r2SCAN+rVV10 run on C₂₂H₂₀CuN₄O₆ (P1̄) finished: ΔHf = -0.19 eV atom⁻¹